- PbNbS₃ (Pc, No. 7): r2SCAN meta-GGA S p character at E_F 57 %